Computed values

| Crystal | Symmetry | System | Method | Remark | Result |
|---|---|---|---|---|---|
| Mo$_2$WGe$_2$ | P4/mbm | constrained to the Ti$_2$WGe$_2$ lattice | HSEsol | - | calculated electronic band gap 0.00 eV |
| CoPt$_2$AgAl$_4$ | Pmmm | - | HSE | doubtful: it relaxed to a cell whose proportions differ from the given one's by over 8% | density of states N(E) averaged over approximately E$_F$ ± 0.2 eV 0.221 states/eV per atom; near-E$_F$ spin polarization -7.39 %; largest local magnetic moment (spin contribution) 1.680 Bohr magnetons |
| Ru5CoNi2 | I4/mmm | at 4 GPa | GGA-PBEsol | - | density of states N(E) averaged over approximately E$_F$ ± 0.2 eV 1.133 states/eV per atom; near-E$_F$ spin polarization -4.04 %; largest local magnetic moment (spin contribution) 1.230 Bohr magnetons |
| Ba$_2$AuCuAs$_2$ | P-6m2 | at p = 6 GPa | r²SCAN | - | lattice parameter a 4.377 Å; lattice constant c 8.765 Å; density 7.822 g/cm³; mean nearest-neighbour distance 2.793 Å; minimum first-shell coordination distance d$_{min}$ of Ba 3.325 Å; distance from barium to the furthest atom in its first coordination sphere 3.365 Å |